First-principles data

Q: What does PBEsol on HSE06 geometries give for Ga-site Ca adjacent to Ga-site In in GaN (charge 0, spin 1/2, about C1 symmetry, nucleus: Ga with 4 N at 1.92 to 1.95 Å, 1.95 Å from the atom with the most spin) (remark: the isotropic part lacks core polarization)?
A: The gallium-69 contact hyperfine constant is -55.6 MHz and the b(⁶⁹Ga) (axial hf term, A∥ = a + 2b) is 2.24 MHz.

Task: estimate the DD-PBE0 on HSE06 geometries result for N on O's site next to interstitial Li in β-Ga2O3 in C2/m (charge +1, spin 1/2, on the O site with 3 Ga at a mean 1.87 Å, about C1 symmetry, nucleus: Ga with 5 O at 1.94 to 2.13 Å and 1 N at 1.95 Å, 1.95 Å from the atom with the most spin) (remark: the isotropic part lacks core polarization).
Answer: gallium-69 contact hyperfine constant -118 MHz and b(⁶⁹Ga) (axial hf term, A∥ = a + 2b) 2.11 MHz

Q: What does r2SCAN on HSE06 geometries give for a Ga-on-As antisite adjacent to As-site N in GaAs (charge +1, spin 1/2, about C1 symmetry, nucleus: Ga with 3 As at 2.43 to 2.45 Å and 1 Ga at 2.56 Å, 2.56 Å from the atom with the most spin) (remark: the isotropic part lacks core polarization; in a test radical the isotropic part was over 25% off the all-electron value)?
A: The gallium-69 contact hyperfine constant is 184 MHz and the b(⁶⁹Ga) (axial hf term, A∥ = a + 2b) is 61.8 MHz.